Simulation summary

We ran DFT-r2SCAN on the BiSc2O2(103) surface (No. 139) and found that its surface energy per unit area is 0.81 J m⁻².

When a (101) slab of Ni2AlO2(BO3) (No. 55) is calculated with r2SCAN+U, the surface energy per unit area is 1.49 J m⁻².

We ran r2SCAN+rVV10 on the Sc5Ga2Sb(001) surface (No. 140) and found that its surface energy per unit area is 1.17 J m⁻².

When the Sr2Zn3O5(111) surface (No. 38) is calculated with DFT-r2SCAN (remark: may be polar), the surface energy per unit area is 0.85 J m⁻².

When the (114) surface of MgHgSn2P4 (I-4) is calculated with r2SCAN+rVV10, the surface energy per unit area is 0.88 J m⁻².

When the Mg2CdSe3(010) surface (No. 9) is calculated with DFT-r2SCAN, the surface energy per unit area is 0.46 J m⁻².

When the SrMgMn(PO4)2(01-1) surface (No. 2) is calculated with r2SCAN+U, the surface energy per unit area is 0.53 J m⁻².

When the Li5F2(0001) surface (No. 166) is calculated with r2SCAN+rVV10, the surface energy per unit area is 0.85 J m⁻².

We ran DFT-r2SCAN on the (010) surface of Ba2InSbSe5 (Cmc21) and found that its surface energy per unit area is 0.45 J m⁻².

When the B27 HfB(211) surface is calculated with DFT-PBEsol, the surface energy per unit area is 2.84 J m⁻².

When the LiB6(100) surface (No. 221) is calculated with DFT-r2SCAN (remark: perhaps lowered by a distortion), the surface energy per unit area is 1.30 J m⁻².

We ran DFT-PBEsol on the KTa2Se4(110) surface (No. 6) and found that its surface energy per unit area is 0.27 J m⁻².

We ran r2SCAN+rVV10 on the (10-2) surface of CaY2Se2S2 (P2/m) and found that its surface energy per unit area is 0.76 J m⁻².

When the (100) surface of Lu3Al5O12 (Ia-3d) is calculated with DFT-r2SCAN (remark: may be polar), the surface energy per unit area is 2.60 J m⁻².

When the (101) surface of Ta4Ir5 (I4/mmm) is calculated with DFT-r2SCAN, the surface energy per unit area is 3.02 J m⁻².

We ran DFT-r2SCAN on the CdRh2S4(110) surface (No. 227) (remark: may be polar) and found that its surface energy per unit area is 1.08 J m⁻².

When the (10-12) surface of V3SCl7 (P3m1) is calculated with r2SCAN+rVV10 (remark: may be polar), the surface energy per unit area is 0.32 J m⁻².

We ran DFT-r2SCAN on the theta-TaN(11-20) surface and found that its surface energy per unit area is 3.48 J m⁻².

We ran DFT-r2SCAN on the K2BeO2(100) surface (No. 14) and found that its surface energy per unit area is 0.35 J m⁻².

We ran r2SCAN+rVV10 on the (211) surface of Al2GeTe (I-42d) and found that its surface energy per unit area is 0.85 J m⁻².

When the TbTiSi(001) surface (No. 129) is calculated with DFT-r2SCAN, the surface energy per unit area is 0.80 J m⁻².

We ran DFT-r2SCAN on the (101) surface of Sr2Bi4Ti5O18 (P1) and found that its surface energy per unit area is 1.15 J m⁻².

We ran r2SCAN+rVV10 on the Cu2ZnSiTe2S2(20-1) surface (No. 5) (remark: perhaps lowered by a distortion) and found that its surface energy per unit area is 0.63 J m⁻².

We ran DFT-r2SCAN on the (111) surface of CaSc2O4 (Cmce) (remark: may be polar) and found that its surface energy per unit area is 1.01 J m⁻².

We ran r2SCAN+rVV10 on the (310) surface of Mg3HgTe4 (P-43m) and found that its surface energy per unit area is 0.53 J m⁻².

We ran DFT-r2SCAN on the Sc2PdIn8(113) surface (No. 123) and found that its surface energy per unit area is 0.64 J m⁻².

When the InGe2Te3(101) surface (No. 71) is calculated with r2SCAN+rVV10, the surface energy per unit area is 0.42 J m⁻².

When the (120) surface of Mg2SeS (Pna21) is calculated with DFT-r2SCAN, the surface energy per unit area is 0.56 J m⁻².

We ran r2SCAN+rVV10 on the (210) surface of Sc2Si (Pnma) and found that its surface energy per unit area is 1.59 J m⁻².

When the Nd2Zn15Ge2(21-31) surface (No. 166) is calculated with DFT-r2SCAN, the surface energy per unit area is 1.02 J m⁻².

We ran r2SCAN+rVV10 on the BiSbTeSe2(01-18) surface (No. 160) and found that its surface energy per unit area is 0.38 J m⁻².

We ran DFT-r2SCAN on the (101) surface of Ag2HgGeTe4 (I-4) and found that its surface energy per unit area is 0.23 J m⁻².